Simulation summary

When the reaction MoCp(CO)2(NO)(g) + 3 HCOOH(g) → Mo(s) + HCN(g) + 9 CO(g) + 5 H2(g) is calculated with rev-vdW-DF2 (remark: this method missed its lab check, putting depositions too far uphill), the ΔE_rxn (electronic) is 10.30 eV, the reaction free energy at 200 °C with each gas at 1 bar is 1.30 eV, the reaction free energy at 300 °C with each gas at 1 bar is -0.26 eV and the reaction free energy at 400 °C with each gas at 1 bar is -1.82 eV. When the reaction Rh(hfac)(CO)2(g) + 4 H2(g) → Rh(s) + 3/2 CF3CHO(g) + 5/2 CO(g) + 3/2 CH4(g) + 3/2 HF(g) (hfac: hexafluoroacetylacetonate) is calculated with rev-vdW-DF2 (remark: this method missed its lab check, putting depositions too far uphill), the ΔE_rxn (electronic) is -0.01 eV, the reaction free energy at 200 °C with each gas at 1 bar is -1.67 eV, the reaction free energy at 300 °C with each gas at 1 bar is -2.09 eV and the reaction free energy at 400 °C with each gas at 1 bar is -2.49 eV. We ran RPBE//rev-vdW-DF2 on the reaction Ru(dmbd)(CO)3(g) + 17/2 O2(g) → Ru(s) + 6 CO2(g) + 3 CO(g) + 5 H2O(g) (dmbd: 2,3-dimethylbutadiene) (remark: this method missed its lab check, putting depositions too far uphill) and found that its ΔE_rxn (electronic) is -32.06 eV, its reaction free energy at 200 °C with each gas at 1 bar is -34.90 eV, its reaction free energy at 300 °C with each gas at 1 bar is -35.50 eV and its reaction free energy at 400 °C with each gas at 1 bar is -36.09 eV. We ran r2SCAN+rVV10//rev-vdW-DF2 on the reaction Ir(C2H4)2(acac)(g) + 1/6 Zn(C2H5)2(g) → Ir(s) + 1/6 Zn(g) + 2 C2H4(g) + 11/6 C2H2(g) + 2 CO(g) + 5/2 H2(g) (acac: acetylacetonate) (remark: this method missed its lab check, putting depositions too far uphill) and found that its ΔE_rxn (electronic) is 8.32 eV, its reaction free energy at 200 °C with each gas at 1 bar is 2.24 eV, its reaction free energy at 300 °C with each gas at 1 bar is 1.17 eV and its reaction free energy at 400 °C with each gas at 1 bar is 0.10 eV.